Calculated properties

compound	symmetry	case	method	remark	result
NbVO4	#65	+3% strain along the [010] axis, no transverse cell relaxation	PET-OMat-S (machine-learned potential)	-	energy relative to the unstrained cell 8.816 meV/atom; uniaxial stress, positive in tension 7.527 GPa
Al2InN3	#8	(010) plane strained biaxially by +2.4%, remaining dimensions unchanged	PBE	-	energy relative to the unstrained cell 16.54 meV/atom; mean in-plane stress, positive in tension 8.771 GPa
hcp Co	-	+2.4% isotropic strain within the (0001) plane	MEAM (force field)	-	energy relative to the unstrained cell 13.65 meV/atom; mean in-plane stress, positive in tension 7.858 GPa
CuAu-ordered GaSb0.5As0.5	#115	(110) plane strained biaxially by +1.6%, remaining dimensions unchanged	MACE-MPA-0 (machine-learned potential)	-	energy relative to the unstrained cell 4.767 meV/atom; mean in-plane stress, positive in tension 1.716 GPa
Mg4ZnCdO6	Pm	-0.5% biaxial strain in the (001) plane	PBEsol	-	energy relative to the unstrained cell 0.523 meV/atom; mean in-plane stress, positive in tension -1.702 GPa
SiCO4	#20	-3.6% strain along the [001] axis, no transverse cell relaxation	MACE-MPA-0 (machine-learned potential)	-	energy relative to the unstrained cell 4.085 meV/atom; uniaxial stress, positive in tension -3.543 GPa
ordered Hf0.75Ti0.25N	#166	+2.4% isotropic strain within the (10-10) plane	PET-MAD-S 1.6 (machine-learned potential)	-	energy relative to the unstrained cell 16.29 meV/atom; mean in-plane stress, positive in tension 9.629 GPa
Zn2Cd2Se3Te	#8	(001) plane strained biaxially by -4.5%, remaining dimensions unchanged	Stillinger-Weber (force field)	-	energy relative to the unstrained cell 52.30 meV/atom; mean in-plane stress, positive in tension -7.636 GPa
HfNbO4	P-4m2	-1.2% uniaxial strain along [110]	SevenNet-l3i5 (machine-learned potential)	-	energy relative to the unstrained cell 1.565 meV/atom; uniaxial stress, positive in tension -3.539 GPa
GeSi2N4	Pm	+2.4% biaxial strain in the (001) plane, other dimensions held	PET-OMat-S (machine-learned potential)	-	energy relative to the unstrained cell 19.20 meV/atom; mean in-plane stress, positive in tension 10.82 GPa
Al3P2As	P3m1	+1.5% uniaxial strain along [0001], other dimensions held	SevenNet-0 (machine-learned potential)	-	energy relative to the unstrained cell 2.190 meV/atom; uniaxial stress, positive in tension 2.142 GPa
NbAs	#109	-2% isotropic strain within the (110) plane	PET-OMat-S (machine-learned potential)	-	energy relative to the unstrained cell 17.65 meV/atom; mean in-plane stress, positive in tension -8.196 GPa
Al2Mg3O6	#160	(0001) plane strained biaxially by +1.6%, remaining dimensions unchanged	PBEsol	-	energy relative to the unstrained cell 6.186 meV/atom; mean in-plane stress, positive in tension 5.914 GPa
γ-Ge3N4	-	-1.5% isotropic strain within the (001) plane	r2SCAN	-	energy relative to the unstrained cell 6.273 meV/atom; mean in-plane stress, positive in tension -6.938 GPa
PbSnSeTe	P4/mmm	-3% biaxial strain in the (001) plane	PBE	-	energy relative to the unstrained cell 24.23 meV/atom; mean in-plane stress, positive in tension -4.334 GPa
CoRuAl2	P4/mmm	+3% uniaxial strain along [001]	MACE-MPA-0 (machine-learned potential)	-	energy relative to the unstrained cell 9.037 meV/atom; uniaxial stress, positive in tension 7.268 GPa
beta-Si3N4	-	uniaxial strain ∥ [11-20]: +1.2%	GFN1-xTB (tight binding)	-	energy relative to the unstrained cell 1.189 meV/atom; uniaxial stress, positive in tension 2.816 GPa
Al4GaPAs4	#160	-2% isotropic strain within the (0001) plane	PET-OMat-S+D3(BJ) (machine-learned potential)	-	energy relative to the unstrained cell 9.439 meV/atom; mean in-plane stress, positive in tension -3.494 GPa
Ga3As2Sb	#44	(001) plane strained biaxially by +1.5%, remaining dimensions unchanged	PET-OMat-S (machine-learned potential)	-	energy relative to the unstrained cell 4.271 meV/atom; mean in-plane stress, positive in tension 1.714 GPa
HfMoN2	P-3m1	-1.5% biaxial strain in the (0001) plane	PET-OMat-S (machine-learned potential)	-	energy relative to the unstrained cell 5.110 meV/atom; mean in-plane stress, positive in tension -5.068 GPa
SiO2	#182	-0.75% isotropic strain within the (11-20) plane	Tersoff (force field)	-	energy relative to the unstrained cell -2.522 meV/atom; mean in-plane stress, positive in tension 0.209 GPa
HFeSe2	#58	+0.8% isotropic strain within the (001) plane	PET-OMat-S (machine-learned potential)	-	energy relative to the unstrained cell 1.244 meV/atom; mean in-plane stress, positive in tension 1.712 GPa
Sn2ZnMgO6	#146	-1.2% isotropic strain within the (0001) plane	rigid-ion Morse (force field)	-	energy relative to the unstrained cell 3.592 meV/atom; mean in-plane stress, positive in tension -4.288 GPa
GaInCu2O4	#164	(0001) plane strained biaxially by +2.4%, remaining dimensions unchanged	PBE	-	energy relative to the unstrained cell 10.81 meV/atom; mean in-plane stress, positive in tension 5.352 GPa
W2MoO9	Cmmm	+1% biaxial strain in the (010) plane	PET-OMat-S (machine-learned potential)	-	energy relative to the unstrained cell 4.283 meV/atom; mean in-plane stress, positive in tension 4.316 GPa
rock-salt PbTe	-	+2% isotropic strain within the (001) plane	SevenNet-0 (machine-learned potential)	-	energy relative to the unstrained cell 8.699 meV/atom; mean in-plane stress, positive in tension 1.883 GPa
Al2Cs2SO3	#166	-0.75% isotropic strain within the (0001) plane	MACE-MPA-0 (machine-learned potential)	-	energy relative to the unstrained cell 1.273 meV/atom; mean in-plane stress, positive in tension -1.312 GPa
wurtzite InSb	-	uniaxial strain ∥ [1-100]: -0.75%	LDA	-	energy relative to the unstrained cell 0.307 meV/atom; uniaxial stress, positive in tension -0.425 GPa
Al2BiLaO6	#155	(0001) plane strained biaxially by +2%, remaining dimensions unchanged	PBEsol	-	energy relative to the unstrained cell 12.43 meV/atom; mean in-plane stress, positive in tension 8.873 GPa
SrFeCO2	P4/mmm	+1.5% uniaxial strain along [001], other dimensions held	CHGNet 0.3.0 (machine-learned potential)	-	energy relative to the unstrained cell 1.839 meV/atom; uniaxial stress, positive in tension 3.059 GPa
Hg2STe	P3m1	-2% biaxial strain in the (0001) plane	LDA	-	energy relative to the unstrained cell 6.157 meV/atom; mean in-plane stress, positive in tension -1.688 GPa
SnCuAuAg	#156	(0001) plane strained biaxially by -3%, remaining dimensions unchanged	r2SCAN	doubtful	energy relative to the unstrained cell 24.25 meV/atom